V3Sn in Pm-3n, cubic, (100) facet, outermost layer half a layer of V, subsurface V2Sn by r2SCAN meta-GGA → surface energy 1.94 J/m^2